Calculated properties

Q: What does DFT (r2SCAN) give for Mg₂ZnCdSe₄ in Cm, No. 8 (under biaxial strain of +1% in the (010) plane)?
A: The lattice parameter a is 14.06 Å, the b is 4.148 Å, the cell parameter along the c axis is 7.321 Å, the volumetric mass density is 4.284 g/cm3, the mean NN distance is 2.534 Å and the shortest bond length from Se to its first coordination sphere is 2.470 Å.

Q: What does rVV10 give for Cu2SnCl6 in R3 (-3% biaxial strain in the (0001) plane) (remark: without LO-TO splitting)?
A: The highest-frequency Γ mode without LO–TO splitting is 289 1/cm.

Q: What does optB88-vdW give for Si2CSn in Fmm2 (+3.6% biaxial strain in the (001) plane, other dimensions held)?
A: The strain energy per atom is 30.91 meV per atom and the average in-plane stress (tensile positive) is 6.512 GPa.

Q: What does DFT (PBEsol) give for SnGe3C2 in Cm?
A: The formation enthalpy is 0.54 eV atom⁻¹.

Q: What does DFT (PBEsol) give for NbW₃ in Immm, No. 71 (remark: without LO-TO splitting)?
A: The highest-frequency Γ mode without LO–TO splitting is 263 1/cm.

Measurements on unstrained Nb3Si (A15, Pm-3n) find a band gap of 0 eV (a metal, no gap).
Task: estimate the hybrid DFT (HSE06) result for A15 Nb₃Si (under biaxial strain of +1% in the (001) plane).
Answer: computed band gap Eg 0.00 eV

Task: estimate the r2SCAN+rVV10 result for AlGeTe₃ in P3̄1m, No. 162.
Answer: minimum optical phonon frequency ω_min at the Γ point (imaginary modes negative) 61.40 1/cm

Task: estimate the optB86b-vdW result for Be₂SnSiP₄ in I4̄, No. 82.
Answer: effective mass of electrons 0.32 m0

When MgSe (zinc blende, F-43m) is measured, the band gap is 4.05 eV (300 K).
Task: estimate the hybrid DFT (HSE06) result for wurtzite MgSe in P63mc.
Answer: computed band gap Eg 3.66 eV

Q: What does DFT (r2SCAN) give for CoB2 in Pmmn?
A: The cell volume per atom is 7.7 Å3/atom.

Task: estimate the HSE12s result for B₅N₄P in I4̄, No. 82.
Answer: computed band gap Eg 4.33 eV

Task: estimate the hybrid DFT (HSE06) result for CaPt₅Bi₆ in R32, No. 155.
Answer: computed band gap Eg 0.00 eV